Computed values

Compound	Space group	Case	Functional	Remark	Result
Ga2Ba3	#15	-	hybrid DFT (HSE06)	doubtful: it includes the strain energy of another functional's geometry	E_f -0.34 eV per atom
Mg2SeTe	#160	neutral vacancy on the Te sublattice, 52 atoms per supercell	WC	-	calculated maximum bandgap in the neighbourhood of the Fermi energy 1.419 eV; calculated electronic gap between occupied and empty levels 1.419 eV
HfPtGe	P31m	neutral H interstitial, 27-atom cell, from the pure elements	revTPSS	doubtful: it includes the strain energy of another functional's geometry	defect formation enthalpy ΔH_f 0.46 eV
SnGeSe2	-	Bi replacing Se (next to 2 Ge and 1 Sn) in a sheet, 1 in every 16 substituted	DFT-PBEsol	doubtful: the result may have an error that comes from the set-up or the analysis	average of the 3 shortest interatomic distances from the doping site 2.917 Å
In2Ag4B2PSe7	#1	dopants on mutually distant sites	rSCAN	-	calculated maximum bandgap in the neighbourhood of the Fermi energy 0.865 eV; calculated electronic gap between occupied and empty levels 0.000 eV
Mn2Ag2AlS6	C2/m	(010) surface, 5.1 Å film	PBEsol+DMFT	-	largest persistent d-electron local moment in the paramagnet 3.280 μB; maximum instantaneous local moment of a d shell 3.514 μB
CoIr (10-11)	#166	9.1 Å thick film	hybrid DFT (HSE06)	doubtful: the cells may differ in a second way, such as a distortion that only some of them made, so their differences needn't come from the stated change	magnetization M 1.04 Bohr magnetons per atom
wolframite-type MgMoO4	P2/c	P substituting for O (next to 1 Mg and 2 Mo), 6.25% P	TPSSh	-	calculated electronic gap between occupied and empty levels 1.142 eV; total magnetization of the cell 1 μB; largest single-site spin moment (m_max) 0.759 μB